Simulation summary

According to r2SCAN+rVV10, the band of the bend of OH bonded to Si (3 modes per cell) at the reacting site before the step O-H* + SiMe3(NMe2) → O-SiMe3* + HNMe2 on α-quartz SiO2(0001) with 9.7 geminal silanols per nm² (1.4 nm² cell) (remark: such values missed their lab check in r2SCAN+rVV10) has a mean harmonic wavenumber weighted by IR intensity of 1039 cm^-1 and a harmonic freq. (deuterated, H → D) of 785 cm^-1.